DFT results

We ran transition-state theory on RPBE//r2SCAN+rVV10 on the reaction O-SiH3* + H2O2 → O-SiH2(OH)* + H2O (oxidant's insertion; following O-H* + SiH3(NiPr2) → O-SiH3* + HNiPr2; the grafted Si is bonded to one O of the surface) on SiO₂(101) surface (α-cristobalite) bearing 4.9 OH/nm² as single silanols (1.63 nm² cell) (remark: not checked against measurements) and found that its log10 of the rate constant of crossing the barrier in s⁻¹ (from the adsorbed state, 100 °C) is 2.8 and its log10 of the rate constant of crossing the barrier in s⁻¹ (from the adsorbed state, 200 °C) is 4.6.